DFT results

Q: What does r2SCAN give for AgCr2O8Tb (space group I-4m2)?
A: The nearest neighbours (Cr–O) is 1.64 Å, the nearest neighbours (Tb–O) is 2.32 Å and the nearest neighbours (Ag–O) is 2.36 Å.